Calculated properties

At the r2SCAN+rVV10 level, MoW₂Te₄Se₂ in P3m1 shows an EFG Vzz (Mo) of -5.27 ×10²¹ V/m², an asymmetry parameter of the electric field gradient at Mo of 0.00, a Mo quadrupolar coupling constant CQ (absolute value) of 2.80 MHz and a maximum molybdenum nuclear quadrupole resonance (NQR) frequency of 0.841 MHz.

At the r2SCAN+SOC level, Cs4Rb3NaCl8 in R-3m shows a spin splitting of the valence band of 0.00 meV, a valence-band spin-splitting coefficient α of 0.00 eV Å, a spin-orbit-induced spin splitting in the conduction band of 0.00 meV and a conduction-band spin-splitting coefficient α of 0.00 eV Å.

According to r²SCAN, UCo₄Sn intermetallic in F4̄3m has a 6d-projected local density of states at the Fermi level per eV per uranium atom of 0.16, a 5f-projected local density of states at the Fermi level per eV per uranium atom of 2.65, a 3d-projected local density of states at the Fermi level per eV per cobalt atom of 1.05, a 5s-projected local density of states at the Fermi level per eV per tin atom of 0.034 and a 5p-projected local density of states at the Fermi level per eV per tin atom of 0.22.

At the r2SCAN+U shifted to the HSE06 gap level, calcium cobalt iron fluoride (CaCoFeF₆) in P4₂nm shows a direct absorption onset at α = 1 μm⁻¹ of 5.87 eV, a calculated E_onset − Eg of 2.20 eV, a direct absorption onset at α = 10 μm⁻¹ of 6.64 eV, a direct absorption coefficient at 589 nm of 0.00 per μm and a theoretical maximum power conversion efficiency of a 0.5 μm thick solar cell from direct absorption of 0.0 %.